Simulation summary

crystal  symmetry  system  theory  remark  substitution energy [eV]
Al3NP2  Imm2  Ge incorporated on the N sublattice, 1 out of 9  r2SCAN+D3(BJ)  -  4.29
Au4Cu3Zn  C2/m  Cd incorporated on the Cu sublattice (next to 8 Au and 4 Zn), 1 out of 12  optB88-vdW  doubtful: it includes the strain energy of another functional's geometry  -0.12
Ti2V3C4  C2/m  Cr substituting for V (5-fold site), 1 in 9  DFT-PBEsol  -  0.97
I3InSn  Cmcm  Cl incorporated on the I sublattice (site 2 of 2), 1 out of 18  DFT (LDA)  doubtful: it includes the strain energy of another functional's geometry  -0.34
PRh4Si  R-3m  S incorporated on the P sublattice, 1 out of 4  PET-OMat-S (machine-learned potential)  -  1.44
Mg9Si5  P63/m  Ir substituting for Si (site 1 of 3), 1 in 10  r2SCAN+D3(BJ)  -  0.30
GaInN3Sc  C2/m  Al incorporated on the Ga sublattice (site 1 of 2), 1 out of 4  DFT (LDA)  doubtful: it includes the strain energy of another functional's geometry  -2.15
double perovskite Ba2FeO6W  Fm-3m  Bi incorporated on the Fe sublattice, 1 out of 4  optB86b-vdW  doubtful: it includes the strain energy of another functional's geometry  2.69
Cu4Sc3Sn2  P31m  Fe incorporated on the Cu sublattice (9-fold site), 1 out of 12  vdW-DF-cx  doubtful: it includes the strain energy of another functional's geometry  1.11
D022 Al3Nb  -  W incorporated on the Al sublattice (site 2 of 2), 1 out of 27  rVV10  doubtful: it includes the strain energy of another functional's geometry  2.52
Co3Ga4Mn  P4/mmm  Ni incorporated on the Co sublattice (8-fold site), 1 out of 12  PET-OMat-S (machine-learned potential)  -  -0.13
GaIn6Se3Te4  Cm  Cl incorporated on the Se sublattice (site 3 of 3), 1 out of 9  MS0  doubtful: it includes the strain energy of another functional's geometry  -0.30
AsIn6N2P3  P3m1  Se incorporated on the P sublattice (site 1 of 3), 1 out of 9  PET-OMat-S (machine-learned potential)  -  -0.61
BiCaCu  P63mc  Sb incorporated on the Bi sublattice, 1 out of 8  DFT-PBEsol  -  -0.47
anti-NiAs-type NNb  -  B incorporated on the N sublattice, 1 out of 18  r2SCAN+D3(BJ)  -  2.08
chalcopyrite CuInS2  I-42d  Lu incorporated on the In sublattice, 1 out of 8  SevenNet-l3i5 (machine-learned potential)  -  -2.69